DFT results

| Formula | Symmetry | Case | Theory | Remark | Result |
|---|---|---|---|---|---|
| ferroelectric lithium metatantalate | - | lithium-site yttrium (YLi) | DD-RSH-CAM | - | (+2/+1) charge transition level below the CBM 0.60 eV |
| fluorine incorporated in place of oxygen in an amorphous Ga-Zn-O network (Ga-to-Zn ratio of 5 to 1) | - | site: O, original bonds: O–Ga 1.83 Å, O–Ga 1.84 Å, O–Ga 1.92 Å | HSE06 (relaxed in HSE06) | a learned potential made the glass; not checked against measurements; one site in one model; one of its charges may have a lower form; the ion has left its site, so it's more like an interstitial near a neutral vacancy; includes a lasting rearrangement of the glass | (+1/−1) charge transition level below the CBM 0.21 eV |
| nitrogen incorporated in place of oxygen in an amorphous Ga-Zn-O network (Ga-to-Zn ratio of 1 to 1) | - | site: O, original bonds: O–Ga 1.85 Å, O–Ga 1.89 Å, O–Zn 1.97 Å | DD-PBE0 | a learned potential made the glass; not checked against measurements, and a related check on crystals missed; a single hole may be bound too weakly; one site in one model; includes a lasting rearrangement of the glass | (0/−1) charge transition level below the CBM 2.09 eV; acceptor ionization energy (0/−1) 2.01 eV |
| substitutional nitrogen impurity (N_O) in amorphous In-Ga-Zn-O of composition In:Ga:Zn = 2:3:1 | - | site: O, original bonds: O–Ga 1.81 Å, O–Ga 1.87 Å, O–In 2.25 Å | HSE06 (relaxed in HSE06) | a learned potential made the glass; not checked against measurements, and a related check on crystals missed; one site in one model | donor ionization energy (+1/0) 0.65 eV; (+1/−1) charge transition level above the VBM 1.60 eV; (+1/0) charge transition level above the VBM 1.99 eV |
| amorphous InGaZnO₄ containing an O_i defect | - | where the defect of charge 0 is a peroxide species, first O coordinated to Ga at 1.88 Å and Zn at 2.07 Å, second to Zn at 2.00 and 2.22 Å | HSE06 | a learned potential made the glass; not checked against measurements, and a related check on crystals missed; the RPA puts such levels lower in energy; one site in one model; includes a lasting rearrangement of the glass | (0/−2) charge transition level below the CBM 1.17 eV |
| interstitial H in amorphous In-Sn oxide (In:Sn = 9:1) | - | 153-atom sample no. 4 | HSE06 | a learned potential made the glass; not checked against measurements; the RPA puts such levels lower in energy | position of the (+1/-1) defect level below the bottom of the conduction band (energetically most favourable site for each charge, hydride centres only at -1) -1.36 eV; E_CBM − ε(+1/-1), each charge state in its own ground-state site -1.14 eV |
| V_O in a-In-Ga-O (In:Ga = 1:2) | - | average of 9 sites, O surrounded by 1 In + 2 Ga | HSE06 | a learned potential made the glass; not checked against measurements; the RPA puts such levels lower in energy; some of its traps are shallow in r2SCAN, and may ionise in a larger cell | (+2/0) charge transition level below the CBM -0.21 eV; energy of the conduction band minimum relative to the (+2/0) transition level, after any downhill hop at each charge -0.32 eV; thermodynamic +2/0 transition level measured down from the CBM, both charges on a single site 0.04 eV |
| monoclinic ScAl₇N₈ | Cm | aluminum-site phosphorus (PAl), alloy with ordered site occupancy, 2a crystallographic site with 4 adjacent nitrogen atoms, 1.91 Å away on average | HSE06 | a charge may not be stable; the host's gap may be too narrow | (−2/−4) charge transition level below the CBM 0.21 eV |